When lead sesquioxide (Pb2O3) in R-3, No. 148 is calculated with G0W0 with spin-orbit coupling, the calculated band gap is 2.76 eV.